First-principles data

Within rev-vdW-DF2, WGeSi (I4mm) is found to have a density of states within about 0.2 eV of the Fermi level of 0.172 states/eV per atom and a mean Fermi velocity of 4.835 10⁵ m/s.

The (110) face of ZrTiSi₄ (F222) (t_film = 6.4 Å) was studied in optB88-vdW, where its density of states within about 0.2 eV of the Fermi level equals 0.527 states/eV per atom.